Simulation summary

Compound; Space group; System; Method; Density of states within about 0.4 eV of the Fermi level [states/eV per atom]; Spin polarisation near the Fermi level [%]; Net spin moment of the cell [μB]; Largest spin moment on one atom [μB]
Zr2MnPt9; P4/mmm; neutral platinum vacancy defect (Vac(Pt)) (site 3 of 4), 24-atom cell; DFT (PBEsol); 0.541; 21.02; 8.955; 3.981